First-principles data

r2SCAN predicts that an interstitial B atom in hexagonal NbSi2 (niobium silicide) [P6222] (most stable site, B next to 4 Si and 4 Nb) (remark: rough, from a coarse k-mesh) has a V_rel of 5.4 Å^3.